Calculated properties

Compound; System; Method; Remark; Result
amorphous HfO₂ with 6.7 OH per 100 Å² of surface; "reaction O-[C3H9Si]* + HfCpCl3 → O-Hf(C5H5)Cl2* + [C3H9Si]Cl (HfCpCl3 = trichloro(cyclopentadienyl)hafnium) at a full inhibitor layer of (dimethylamino)trimethylsilane (bound by SiMe3(NMe2) + H* → SiC3H9* + C2H7N; 2.5 per nm²), 1.19 nm² cell, gas at 10 Pa"; transition-state theory on HSE06-D3(BJ)//r²SCAN+rVV10; "not checked against measurements; one patch of a glass that a learned potential made; with estimated vibrations"; "log10 of the site-normalised net rate (s⁻¹) at 150 °C, parallel reactions not considered -21.2; log10 of the site-normalised net rate (s⁻¹) at 250 °C, parallel reactions not considered -17.8; log10 of the site-normalised net rate (s⁻¹) at 350 °C, parallel reactions not considered -15.4"
bare tungsten(110); "reaction [C4H9S]* + TaCl5 → Cl* + [C4H9S]TaCl4 at a full inhibitor layer of butanethiol (bound by BuSH → C4H9S* + ½ H2; 6.1 per nm²), 1.48 nm² cell, gas at 10 Pa"; transition-state theory on rev-vdW-DF2//r²SCAN+rVV10; "not checked against measurements; from a constrained structure, not a true saddle; the final products' energy is unknown; with estimated vibrations"; "log10 of the site-normalised net rate (s⁻¹) at 250 °C, parallel reactions not considered -31.3; log10 of the site-normalised net rate (s⁻¹) at 400 °C, parallel reactions not considered -24.5; log10 of the site-normalised net rate (s⁻¹) at 550 °C, parallel reactions not considered -20.2"